MACE-MPA-0 (machine-learned potential) predicts that antiperovskite Ti3InN (+4.5% uniaxial strain parallel to [001]) has a lowest Γ-point phonon frequency excluding acoustic modes (imaginary reported as negative) of 116.5 cm^-1. HSE12 gives C11b Cr2Al in I4/mmm a lowest Γ-point phonon frequency excluding acoustic modes (imaginary reported as negative) of 275.8 cm^-1. DFT (PBEsol) gives TiAlO3 (titanium aluminum oxide) in R-3, #148 (biaxial ε∥ = -0.5%, (0001) plane) a lowest Γ-point phonon frequency excluding acoustic modes (imaginary reported as negative) of 56.17 cm^-1. PET-OMat-S (machine-learned potential) predicts that intermetallic WNi6Zn in P4/mmm, #123 (biaxial ε∥ = +2%, (001) plane) has a lowest Γ-point phonon frequency excluding acoustic modes (imaginary reported as negative) of 130.7 cm^-1.